DFT results

Within ωB97M-V//ωB97X-D3(BJ), the gas-phase ion-pair formation e⁻ + GaH(OH)2 → Ga(OH)2⁺ + H⁻ + e⁻ (remark: not checked against measurements) is found to have a 0 K thermochemical limit for the reaction of 10.38 eV.
Within PBE0-D3(BJ)//ωB97X-D3(BJ), the gas-phase EI fragmentation pathway SiHI₂ + e⁻ → SiHI + I⁺ + 2e⁻ (remark: not checked against measurements) is found to have a 0 K thermochemical limit for the reaction of 12.50 eV.
the gas-phase EI fragmentation pathway HSO₂ + e⁻ → S(O)H + O⁺ + 2e⁻ was studied in PBE0-D3(BJ)//ωB97X-D3(BJ) (remark: not checked against measurements), where its 0 K thermochemical limit for the reaction equals 17.64 eV.
the gas-phase dissociative ionization e⁻ + GaH2(NH2) → GaH(NH2) + H⁺ + 2 e⁻ was studied in CCSD(T)//ωB97X-D3(BJ) (remark: not checked against measurements), where its 0 K thermochemical limit for the reaction equals 17.11 eV.
the gas-phase dissociative electron attachment e⁻ + SiMe2(CF3) → SiMe(CF3) + CH3⁻ was studied in r²SCAN-D4//ωB97X-D3(BJ) (remark: not checked against measurements), where its 0 K thermochemical limit for the reaction equals 2.97 eV.
Within B2GP-PLYP-D3(BJ)//ωB97X-D3(BJ), the gas-phase dissociative ionization e⁻ + V(OiPr)2 → V(OiPr)⁺ + OiPr + 2 e⁻ (remark: not checked against measurements) is found to have a 0 K thermochemical limit for the reaction of 11.24 eV.
the gas-phase dissociative electron attachment e⁻ + Nb(NMe2)2 → Nb(NMe2)⁻ + NMe2 was studied in PBE0-D3(BJ)//ωB97X-D3(BJ) (remark: not checked against measurements), where its 0 K thermochemical limit for the reaction equals 3.07 eV.
LaCl(SH)⁺ formation from gas-phase LaCl₂(SH) (e⁻ + LaCl₂(SH) → LaCl(SH)⁺ + Cl + 2e⁻) was studied in r²SCAN-D4//ωB97X-D3(BJ) (remark: not checked against measurements), where its 0 K thermochemical limit for the reaction equals 11.04 eV.
Within PBE0-D3(BJ)//ωB97X-D3(BJ), the gas-phase reaction e + Li(O₂CH) → Li⁺ + O₂CH + 2e (remark: not checked against measurements) is found to have a 0 K thermochemical limit for the reaction of 10.62 eV.
Within ωB97M-V//ωB97X-D3(BJ), the gas-phase dissociative electron attachment e⁻ + AsCl2(NHtBu) → AsCl2⁻ + NHtBu (remark: not checked against measurements; a ground state's spin is unsure) is found to have a 0 K thermochemical limit for the reaction of 1.05 eV.
Within r²SCAN-D4//ωB97X-D3(BJ), the polar dissociation of an isolated SiF₃(SH) molecule to SiF₂(SH)⁺ and F⁻ by electron impact (remark: not checked against measurements) is found to have a 0 K thermochemical limit for the reaction of 11.42 eV.
Within ωB97M-V//ωB97X-D3(BJ), the EI fragmentation Zr(SH)₂ + e⁻ → [SH]⁺ + Zr(SH) + 2e⁻ (gas phase) (remark: not checked against measurements; a ground state's spin is unsure) is found to have a 0 K thermochemical limit for the reaction of 14.49 eV.
the gas-phase dissociative electron attachment e⁻ + SiH(NMe2)2 → SiH(NMe2) + NMe2⁻ was studied in ωB97M-V//ωB97X-D3(BJ) (remark: not checked against measurements), where its 0 K thermochemical limit for the reaction equals 1.60 eV.
Within ωB97M-V//ωB97X-D3(BJ), the gas-phase EI fragmentation pathway HfOI₂ + e⁻ → HfOI + I⁺ + 2e⁻ (remark: not checked against measurements; includes a large, rough spin-orbit shift) is found to have a 0 K thermochemical limit for the reaction of 13.90 eV.
Within r²SCAN-D4//ωB97X-D3(BJ), the gas-phase dissociative electron attachment e⁻ + Ir(iPr-amd) → Ir⁻ + iPr-amd (iPr-amd: N,N'-diisopropylacetamidinato) (remark: not checked against measurements) is found to have a 0 K thermochemical limit for the reaction of 1.61 eV.
Within r²SCAN-D4//ωB97X-D3(BJ), the gas-phase reaction e + Mo(O₂CH) → Mo⁺ + O₂CH + 2e (remark: not checked against measurements) is found to have a 0 K thermochemical limit for the reaction of 10.88 eV.